Simulation summary

[r²SCAN] Ga8Rh3Tb3 (space group Immm, no. 71): N(E_F) = 0.51 per eV per atom
[r²SCAN] Ni6ScSi4 (space group P-6m2, no. 187): N(E_F) = 0.47 per eV per atom
[r²SCAN] Sn2NiTe2F2 (space group P-4m2, no. 115): N(E_F) = 0.47 per eV per atom
[r²SCAN] Ir4CoLa2As3 (space group P-4m2, no. 115): N(E_F) = 0.44 per eV per atom